At the transition-state theory on HSE06//r2SCAN+rVV10 with r2SCAN+rVV10's prefactor level, Ga on 1L 1T-SnS2 (one adsorbed atom) (remark: the same calculation in r2SCAN+rVV10 missed its lab check on barriers; the program warned about an electronic state; may depend on the cell and k-mesh; only a scale, as the barrier is under 3 kT) shows a rate per path of hopping in the easiest direction (250 °C) of 1.1e+11 s⁻¹ and a rate per path of hopping in the easiest direction (400 °C) of 2e+11 s⁻¹. According to HSE06, an O vacancy near the interface of Al2O3 on Ga-terminated GaAs(001) (4.7 Å into the amorphous Al2O3 from interface 2, the lower cation-terminated (001) face of GaAs against Al2O3, at a site bonded to 4 Al) (remark: one site in one model; shallow levels aren't counted; includes a wider rearrangement of the stack; a lower structure may be missing) has a stable charge with the Fermi level at the VBM of GaAs of 2 e and a stable charge with the Fermi level at the CBM of GaAs of 0.00 e.